Relaxed structures from a DFT study of interstitial Cl at the ⟨100⟩ edge dislocation in W (Im-3m)

They can include metastable forms and reference structures, such as a clean host or a free molecule. Learned potentials proposed many of the starting structures, and made any amorphous part.

The defect in the dipole's cell (ClW588), relaxed in PBEsol with the first 382 atoms held:
589
Lattice="33.445 0 0 0.0809 31.2054 2.2307 0 0 8.9226" pbc="T T T"
W 2.45 0.112 2.232
W 5.795 0.27 2.232
W 12.425 0.322 2.232
W 9.115 0.389 2.233
W 30.802 2.045 2.232
W 0.664 2.185 2.232
W 3.999 2.333 2.232
W 14.274 2.309 2.232
W 7.396 2.539 2.232
W 10.779 2.627 2.232
W 19.402 4.161 2.232
W 29.096 4.163 2.231
W 16.137 4.323 2.232
W 32.348 4.284 2.231
W 2.171 4.414 2.232
W 12.809 4.541 2.233
W 5.481 4.56 2.232
W 8.957 4.834 2.232
W 21.084 6.326 2.231
W 24.266 6.288 2.231
W 27.449 6.329 2.231
W 17.896 6.437 2.232
W 30.641 6.422 2.231
W 0.392 6.541 2.232
W 14.69 6.59 2.232
W 3.595 6.667 2.232
W 11.393 6.681 2.233
W 6.807 6.814 2.232
W 22.718 8.534 2.231
W 25.854 8.534 2.232
W 19.59 8.608 2.232
W 28.993 8.598 2.231
W 16.487 8.743 2.232
W 32.126 8.707 2.232
W 1.792 8.837 2.232
W 13.454 8.913 2.232
W 4.85 8.987 2.232
W 7.802 9.185 2.233
W 10.563 9.183 2.232
W 21.205 10.814 2.231
W 24.3 10.77 2.231
W 27.401 10.803 2.231
W 18.135 10.932 2.232
W 30.495 10.9 2.231
W 0.12 11.032 2.232
W 15.109 11.109 2.232
W 3.159 11.185 2.232
W 12.132 11.34 2.232
W 6.156 11.366 2.233
W 9.147 11.52 2.232
W 22.769 13.034 2.231
W 25.846 13.027 2.231
W 19.71 13.134 2.232
W 28.918 13.105 2.231
W 31.969 13.237 2.232
W 16.683 13.304 2.232
W 1.557 13.392 2.232
W 13.679 13.516 2.232
W 4.576 13.559 2.232
W 7.603 13.698 2.233
W 10.657 13.694 2.232
W 30.408 15.446 2.232
W 33.437 15.603 2.232
W 15.21 15.702 2.232
W 3.022 15.76 2.233
W 6.063 15.893 2.233
W 9.124 15.944 2.233
W 12.184 15.875 2.233
W 31.872 17.814 2.232
W 1.46 17.969 2.232
W 4.512 18.101 2.233
W 13.72 18.072 2.232
W 7.584 18.179 2.233
W 10.661 18.172 2.233
W 33.31 20.174 2.232
W 2.935 20.306 2.233
W 6.028 20.403 2.233
W 9.13 20.437 2.233
W 12.224 20.392 2.233
W 1.303 22.499 2.233
W 4.436 22.608 2.233
W 7.576 22.673 2.232
W 10.712 22.672 2.233
W 2.789 24.784 2.233
W 5.981 24.877 2.233
W 9.164 24.918 2.233
W 12.345 24.88 2.233
W 1.082 26.922 2.233
W 4.334 27.044 2.233
W 7.571 27.131 2.233
W 10.794 27.138 2.233
W 2.628 29.161 2.232
W 5.926 29.295 2.233
W 12.462 29.318 2.232
W 9.198 29.371 2.233
W 0.782 0.036 4.463
W 4.119 0.189 4.463
W 14.101 0.205 4.463
W 7.46 0.346 4.463
W 10.766 0.388 4.463
W 32.454 2.115 4.462
W 15.971 2.182 4.463
W 2.324 2.257 4.463
W 5.684 2.424 4.463
W 12.457 2.529 4.462
W 9.075 2.605 4.463
W 27.475 4.113 4.462
W 17.77 4.238 4.462
W 30.719 4.221 4.462
W 0.532 4.348 4.462
W 14.488 4.428 4.463
W 3.808 4.481 4.462
W 7.179 4.674 4.463
W 10.594 4.912 4.462
W 22.674 6.297 4.462
W 25.855 6.3 4.462
W 19.489 6.374 4.462
W 29.042 6.37 4.462
W 16.29 6.512 4.463
W 32.237 6.48 4.462
W 1.988 6.603 4.462
W 5.187 6.731 4.463
W 13.061 6.655 4.463
W 8.479 6.904 4.462
W 24.284 8.525 4.462
W 21.151 8.563 4.462
W 27.423 8.559 4.462
W 30.56 8.65 4.462
W 18.032 8.67 4.462
W 0.24 8.77 4.463
W 14.951 8.826 4.463
W 3.329 8.908 4.463
W 11.968 9.009 4.462
W 6.335 9.067 4.464
W 9.197 9.36 4.463
W 22.75 10.782 4.462
W 25.85 10.777 4.462
W 28.95 10.845 4.462
W 19.666 10.865 4.462
W 16.614 11.014 4.463
W 32.033 10.962 4.462
W 1.644 11.107 4.463
W 13.614 11.212 4.463
W 4.661 11.273 4.463
W 7.637 11.475 4.463
W 10.658 11.481 4.463
W 24.307 13.019 4.462
W 21.236 13.073 4.462
W 27.384 13.057 4.462
W 18.192 13.211 4.462
W 30.446 13.166 4.462
W 0.043 13.313 4.463
W 15.179 13.408 4.463
W 3.068 13.475 4.463
W 6.085 13.639 4.463
W 12.176 13.619 4.463
W 9.13 13.722 4.463
W 28.889 15.375 4.462
W 31.923 15.524 4.463
W 16.715 15.603 4.463
W 1.507 15.683 4.463
W 4.54 15.831 4.463
W 13.7 15.797 4.463
W 7.59 15.933 4.464
W 10.656 15.926 4.463
W 33.387 17.894 4.463
W 2.984 18.04 4.463
W 12.194 18.133 4.463
W 6.046 18.15 4.464
W 9.123 18.187 4.464
W 1.396 20.244 4.463
W 4.48 20.361 4.463
W 7.579 20.429 4.463
W 10.68 20.424 4.464
W 2.869 22.557 4.463
W 6.007 22.647 4.463
W 12.279 22.643 4.463
W 9.146 22.681 4.463
W 1.193 24.726 4.463
W 4.387 24.836 4.464
W 7.574 24.906 4.463
W 10.756 24.91 4.463
W 2.711 26.986 4.463
W 5.955 27.093 4.463
W 9.185 27.148 4.463
W 12.408 27.104 4.463
W 0.975 29.091 4.463
W 4.28 29.231 4.463
W 7.566 29.345 4.463
W 10.829 29.363 4.463
W 32.647 31.17 4.463
W 2.45 0.112 6.693
W 5.795 0.27 6.694
W 12.425 0.322 6.694
W 9.115 0.389 6.694
W 30.802 2.045 6.693
W 0.664 2.185 6.693
W 3.999 2.333 6.693
W 14.274 2.309 6.694
W 7.396 2.539 6.694
W 10.779 2.627 6.694
W 19.402 4.161 6.693
W 29.096 4.163 6.693
W 16.137 4.323 6.693
W 32.348 4.284 6.693
W 2.171 4.414 6.693
W 12.809 4.541 6.694
W 5.481 4.56 6.694
W 8.957 4.834 6.694
W 21.084 6.326 6.693
W 24.266 6.288 6.693
W 27.449 6.329 6.693
W 17.896 6.437 6.693
W 30.641 6.422 6.693
W 0.392 6.541 6.693
W 14.69 6.59 6.693
W 3.595 6.667 6.693
W 11.393 6.681 6.694
W 6.807 6.814 6.693
W 22.718 8.534 6.693
W 25.854 8.534 6.693
W 19.59 8.608 6.693
W 28.993 8.598 6.693
W 16.487 8.743 6.693
W 32.126 8.707 6.693
W 1.792 8.837 6.693
W 13.454 8.913 6.693
W 4.85 8.987 6.694
W 7.802 9.185 6.694
W 10.563 9.183 6.694
W 21.205 10.814 6.693
W 24.3 10.77 6.692
W 27.401 10.803 6.693
W 18.135 10.932 6.693
W 30.495 10.9 6.693
W 0.12 11.032 6.693
W 15.109 11.109 6.693
W 3.159 11.185 6.693
W 12.132 11.34 6.693
W 6.156 11.366 6.694
W 9.147 11.52 6.694
W 22.769 13.034 6.693
W 25.846 13.027 6.693
W 19.71 13.134 6.693
W 28.918 13.105 6.693
W 31.969 13.237 6.693
W 16.683 13.304 6.693
W 1.557 13.392 6.693
W 13.679 13.516 6.694
W 4.576 13.559 6.694
W 7.603 13.698 6.694
W 10.657 13.694 6.694
W 30.408 15.446 6.693
W 33.437 15.603 6.694
W 15.21 15.702 6.693
W 3.022 15.76 6.694
W 6.063 15.893 6.694
W 9.124 15.944 6.694
W 12.184 15.875 6.694
W 31.872 17.814 6.693
W 1.46 17.969 6.694
W 4.512 18.101 6.694
W 13.72 18.072 6.694
W 7.584 18.179 6.694
W 10.661 18.172 6.694
W 33.31 20.174 6.694
W 2.935 20.306 6.694
W 6.028 20.403 6.694
W 9.13 20.437 6.694
W 12.224 20.392 6.694
W 1.303 22.499 6.694
W 4.436 22.608 6.694
W 7.576 22.673 6.694
W 10.712 22.672 6.694
W 2.789 24.784 6.694
W 5.981 24.877 6.694
W 9.164 24.918 6.694
W 12.345 24.88 6.694
W 1.082 26.922 6.694
W 4.334 27.044 6.694
W 7.571 27.131 6.694
W 10.794 27.138 6.694
W 2.628 29.161 6.694
W 5.926 29.295 6.694
W 12.462 29.318 6.694
W 9.198 29.371 6.694
W 0.782 0.036 8.924
W 4.119 0.189 8.924
W 14.101 0.205 8.925
W 7.46 0.346 8.925
W 10.766 0.388 8.925
W 32.454 2.115 8.924
W 15.971 2.182 8.924
W 2.324 2.257 8.924
W 5.684 2.424 8.925
W 12.457 2.529 8.924
W 9.075 2.605 8.925
W 27.475 4.113 8.924
W 17.77 4.238 8.924
W 30.719 4.221 8.924
W 0.532 4.348 8.924
W 14.488 4.428 8.925
W 3.808 4.481 8.924
W 7.179 4.674 8.924
W 10.594 4.912 8.924
W 22.674 6.297 8.924
W 25.855 6.3 8.924
W 19.489 6.374 8.924
W 29.042 6.37 8.923
W 16.29 6.512 8.924
W 32.237 6.48 8.924
W 1.988 6.603 8.924
W 5.187 6.731 8.925
W 13.061 6.655 8.925
W 8.479 6.904 8.924
W 24.284 8.525 8.924
W 21.151 8.563 8.924
W 27.423 8.559 8.924
W 30.56 8.65 8.924
W 18.032 8.67 8.924
W 0.24 8.77 8.924
W 14.951 8.826 8.924
W 3.329 8.908 8.924
W 11.968 9.009 8.924
W 6.335 9.067 8.925
W 9.196 9.36 8.925
W 22.75 10.782 8.924
W 25.85 10.777 8.924
W 28.95 10.845 8.924
W 19.666 10.865 8.924
W 16.614 11.014 8.925
W 32.033 10.962 8.924
W 1.644 11.107 8.925
W 13.614 11.212 8.924
W 4.661 11.273 8.925
W 7.637 11.475 8.925
W 10.658 11.481 8.925
W 24.307 13.019 8.924
W 21.236 13.073 8.924
W 27.384 13.057 8.924
W 18.192 13.211 8.924
W 30.446 13.166 8.924
W 0.043 13.313 8.925
W 15.179 13.408 8.924
W 3.068 13.475 8.924
W 6.085 13.639 8.925
W 12.176 13.619 8.925
W 9.13 13.722 8.925
W 28.889 15.375 8.924
W 31.923 15.524 8.924
W 16.715 15.603 8.924
W 1.507 15.683 8.924
W 4.54 15.831 8.924
W 13.7 15.797 8.924
W 7.59 15.933 8.924
W 10.656 15.926 8.924
W 33.387 17.894 8.923
W 2.984 18.04 8.924
W 12.194 18.133 8.924
W 6.046 18.15 8.924
W 9.123 18.187 8.924
W 1.396 20.244 8.924
W 4.48 20.361 8.924
W 7.579 20.429 8.924
W 10.68 20.424 8.924
W 2.869 22.557 8.924
W 6.007 22.647 8.924
W 12.279 22.643 8.924
W 9.146 22.681 8.924
W 1.193 24.726 8.924
W 4.387 24.836 8.924
W 7.574 24.906 8.924
W 10.756 24.91 8.924
W 2.711 26.986 8.924
W 5.955 27.093 8.924
W 9.185 27.148 8.924
W 12.408 27.104 8.924
W 0.975 29.091 8.924
W 4.28 29.231 8.924
W 7.566 29.345 8.924
W 10.829 29.363 8.924
W 32.647 31.17 8.924
W 21.711 24.33 2.14
W 15.813 0.069 2.232
W 24.235 1.835 2.231
W 20.968 1.897 2.231
W 27.502 1.911 2.234
W 17.652 2.077 2.23
W 22.638 4.069 2.232
W 25.859 4.074 2.232
W 21.247 15.329 2.23
W 24.306 15.263 2.231
W 27.366 15.313 2.231
W 18.22 15.499 2.231
W 22.773 17.513 2.229
W 25.826 17.51 2.233
W 28.853 17.644 2.232
W 19.746 17.679 2.229
W 16.744 17.895 2.23
W 24.286 19.688 2.231
W 21.285 19.847 2.229
W 27.279 19.838 2.236
W 30.278 20.012 2.234
W 18.305 20.078 2.227
W 15.284 20.267 2.229
W 22.836 21.957 2.223
W 25.637 22.028 2.233
W 28.607 22.203 2.238
W 19.924 22.263 2.215
W 31.654 22.363 2.235
W 16.911 22.451 2.226
W 13.827 22.595 2.23
W 26.74 24.366 2.219
W 29.883 24.531 2.236
W 18.658 24.599 2.217
W 33.052 24.664 2.233
W 15.507 24.769 2.228
W 24.7 26.425 2.196
W 20.544 26.658 2.19
W 28.013 26.651 2.236
W 31.28 26.796 2.235
W 17.27 26.884 2.227
W 14.019 27.048 2.232
W 22.639 28.576 2.223
W 26.079 28.69 2.237
W 19.135 28.909 2.22
W 29.455 28.885 2.234
W 32.773 29.026 2.233
W 15.762 29.144 2.23
W 24.313 30.81 2.238
W 20.994 30.903 2.22
W 27.648 30.945 2.234
W 30.986 31.101 2.232
W 17.597 31.153 2.228
Cl 23.485 24.895 3.483
W 22.603 1.847 4.461
W 25.864 1.859 4.463
W 19.316 1.977 4.463
W 29.149 1.977 4.463
W 21.022 4.105 4.461
W 24.247 4.059 4.462
W 22.775 15.28 4.462
W 25.839 15.273 4.463
W 19.73 15.405 4.462
W 24.3 17.488 4.464
W 21.254 17.583 4.46
W 27.343 17.566 4.463
W 30.362 17.728 4.463
W 18.248 17.79 4.462
W 15.235 17.99 4.461
W 22.771 19.725 4.462
W 25.791 19.741 4.463
W 28.779 19.92 4.465
W 19.802 19.977 4.458
W 31.793 20.094 4.464
W 16.802 20.18 4.459
W 13.757 20.337 4.461
W 24.237 21.857 4.458
W 27.141 22.112 4.475
W 21.433 22.16 4.459
W 30.131 22.285 4.468
W 18.442 22.36 4.455
W 33.202 22.433 4.465
W 15.378 22.531 4.459
W 28.353 24.449 4.477
W 20.249 24.495 4.478
W 31.476 24.6 4.468
W 17.1 24.69 4.458
W 13.928 24.833 4.461
W 22.215 26.537 4.545
W 26.408 26.546 4.493
W 29.662 26.726 4.468
W 18.918 26.784 4.457
W 32.91 26.861 4.464
W 15.646 26.973 4.459
W 24.314 28.555 4.468
W 20.841 28.784 4.456
W 27.781 28.796 4.471
W 17.443 29.036 4.458
W 31.118 28.958 4.466
W 14.105 29.241 4.462
W 22.656 30.827 4.459
W 25.969 30.853 4.466
W 19.292 31.035 4.459
W 29.32 31.027 4.466
W 25.358 24.162 4.572
W 15.812 0.071 6.692
W 24.232 1.833 6.693
W 20.967 1.898 6.692
W 27.503 1.912 6.692
W 17.655 2.073 6.692
W 22.637 4.069 6.693
W 25.86 4.075 6.693
W 21.247 15.331 6.692
W 24.306 15.263 6.693
W 27.366 15.313 6.694
W 18.22 15.5 6.692
W 22.774 17.514 6.692
W 25.825 17.513 6.693
W 28.853 17.643 6.696
W 19.751 17.685 6.691
W 16.744 17.894 6.691
W 24.281 19.699 6.694
W 27.279 19.833 6.697
W 21.294 19.861 6.687
W 30.278 20.011 6.697
W 18.309 20.083 6.688
W 15.285 20.267 6.691
W 22.86 22.036 6.687
W 25.655 22.012 6.713
W 28.613 22.203 6.708
W 19.947 22.272 6.683
W 31.655 22.362 6.699
W 16.916 22.451 6.685
W 13.829 22.594 6.692
W 21.983 24.518 6.749
W 29.88 24.53 6.707
W 18.686 24.605 6.684
W 33.052 24.665 6.697
W 15.512 24.768 6.688
W 24.479 26.374 6.672
W 20.567 26.675 6.715
W 28.017 26.652 6.708
W 31.281 26.796 6.699
W 17.269 26.889 6.687
W 14.019 27.048 6.691
W 22.636 28.612 6.709
W 26.032 28.657 6.694
W 19.132 28.915 6.696
W 29.456 28.885 6.699
W 32.773 29.026 6.695
W 15.764 29.144 6.69
W 24.31 30.815 6.687
W 20.995 30.906 6.698
W 27.633 30.934 6.696
W 30.985 31.102 6.695
W 17.597 31.154 6.692
W 26.726 24.38 6.766
W 22.602 1.847 8.924
W 25.863 1.859 8.925
W 19.316 1.978 8.92
W 29.15 1.979 8.924
W 21.023 4.105 8.924
W 24.247 4.059 8.923
W 22.774 15.28 8.923
W 25.839 15.274 8.923
W 19.731 15.406 8.922
W 24.299 17.488 8.922
W 21.255 17.584 8.922
W 27.343 17.567 8.925
W 30.362 17.727 8.925
W 18.248 17.79 8.919
W 15.235 17.99 8.923
W 22.773 19.73 8.918
W 25.791 19.738 8.928
W 28.774 19.925 8.928
W 19.804 19.976 8.917
W 31.791 20.094 8.926
W 16.803 20.18 8.918
W 13.758 20.337 8.923
W 24.231 21.874 8.926
W 27.116 22.128 8.934
W 21.428 22.165 8.899
W 30.124 22.287 8.932
W 18.441 22.36 8.91
W 33.199 22.433 8.926
W 15.379 22.529 8.919
W 24.993 24.326 8.915
W 20.277 24.527 8.864
W 28.296 24.466 8.942
W 31.466 24.6 8.93
W 17.098 24.686 8.913
W 13.928 24.833 8.921
W 22.796 26.338 8.881
W 26.306 26.543 8.916
W 29.654 26.731 8.931
W 18.897 26.785 8.915
W 32.909 26.86 8.926
W 15.642 26.973 8.92
W 24.34 28.604 8.92
W 20.948 28.697 8.921
W 27.766 28.79 8.924
W 17.437 29.036 8.921
W 31.116 28.957 8.927
W 14.105 29.241 8.923
W 22.662 30.83 8.926
W 25.97 30.86 8.925
W 19.32 31.013 8.922
W 29.315 31.024 8.925
